DFT-r2SCAN run on Sn4Ba3Ge2 (P3m1, trigonal) finished: shear modulus = 24 GPa, Young's modulus = 60 GPa
r²SCAN+rVV10 run on NiBTe3 (P-31c, trigonal) finished: calculated band gap = 0.00 eV
r²SCAN+U run on FeMoF6 (C2/m) finished: calculated least direct gap = 1.05 eV
DFT-r2SCAN run on BeMn5B2 (I4/mcm, tetragonal) finished: formation energy = -0.22 eV per atom
DFT-r2SCAN run on Ta2MgN4 (P41212, tetragonal) finished: density = 8.60 g/cm³, energy above competing phases = 29 meV/atom, cohesive energy = 6.52 eV/atom
DFT-r2SCAN run on Al16Fe32Ta15Ti (Im-3m, cubic) finished: shear modulus = 156 GPa, Young's modulus = 384 GPa
DFT-r2SCAN run on InMgN (I-4m2, tetragonal) finished: volume = 17.2 Å³ per atom
r²SCAN+rVV10 run on BiOS (P-1) finished: formation energy = -0.95 eV per atom
r²SCAN+rVV10 run on Zr2Te5 (P21/m) finished: calculated band gap = 0.00 eV
DFT-r2SCAN run on AlInLiSi2N5(100) surface (P21, monoclinic) finished: surface energy = 1.95 J/m²
DFT-r2SCAN run on In9B (P63/mmc) finished: formation energy = 0.12 eV per atom
DFT-PBEsol run on Al4ZnMnTi2 (P4/mmm, tetragonal) finished: shear modulus = 83 GPa, Young's modulus = 200 GPa
r²SCAN+rVV10 run on HoCCl6 (P-1) finished: formation energy = -1.48 eV per atom
DFT-r2SCAN run on InNaS2(10-17) surface (R-3m, rhombohedral) finished: surface energy = 0.43 J/m²
r²SCAN+DMFT at 600 K run on TcRh4O8 (R-3m, rhombohedral), double counting: following, bands: r2scan, kelvin: 600 finished: magnetic ions' share of the states at the poorer edge of the gap by DMFT, taken as 0 if there is no gap or a wide band sets it = 20 %
DFT-r2SCAN run on Mn4ZnS5 (I-4m2, tetragonal) finished: largest atomic moment = 4.12 μB, magnetisation = 0.00 T, lead of parallel spins over the best other order = -180 meV per magnetic atom
DFT-r2SCAN run on Ni3Si2 (Cmcm, orthorhombic) finished: density = 6.94 g/cm³, energy above competing phases = 3 meV/atom, cohesive energy = 5.16 eV/atom, states at Fermi level = 0.29 per eV per atom [measured: Ni3Si2 (orthorhombic, Cmc21): density 6.75 g/cm³]
DFT-r2SCAN run on Ru3V5B12 (P-6m2, hexagonal) finished: shear modulus = 214 GPa, Young's modulus = 516 GPa
DFT-r2SCAN run on La7Bi2Br6 (Fm-3m), (100) surface finished: surface energy = 0.35 J/m²
r²SCAN+rVV10 run on ZrSeS (P21/m) finished: formation energy = -1.68 eV per atom
DFT-r2SCAN run on Ta5Ge (R-3m) finished: formation energy = -0.01 eV per atom
r²SCAN+rVV10 run on BiCaSiO4Cl (P2/c, monoclinic) finished: net magnetic moment = 0.00 μB per atom
DFT-r2SCAN run on Al2Cu2O5 (C2/m, monoclinic) finished: volume = 9.9 Å³ per atom
DFT-r2SCAN run on Mo2Nb3C (P4132, cubic) finished: net magnetic moment = 0.00 μB per atom